Simulation summary

PBEsol run on Ag, Va(Ag)–Si(Ag) pair, at the lowest point of the migration energy curve (remark: a rival form or path lies close; this method missed its lab check) finished: algebraically smallest eigenvalue of Pij, the elastic dipole tensor (positive if the crystal expands) = -7.0 eV, intermediate principal elastic dipole component (sign convention: positive = expansive) = -5.8 eV, largest principal value of the elastic dipole tensor (positive for lattice expansion) = -5.4 eV
r2SCAN ΔSCF on r2SCAN+rVV10 geometries run on clean GaN(10-10), N atom (bonded to 2 H and C, and to Ga of the surface; donating an H bond to N) of intact adsorbed aniline, surface coverage 1.01 nm⁻² (remark: not checked against measurements) finished: N 1s binding energy shift relative to N bonded to 2 H and C in gas-phase aniline = 0.47 eV, initial-state part of the N 1s shift (relative to N bonded to 2 H and C in gaseous aniline) = 2.31 eV, final-state (screening) part of the N 1s shift (relative to N bonded to 2 H and C in gaseous aniline) = -1.84 eV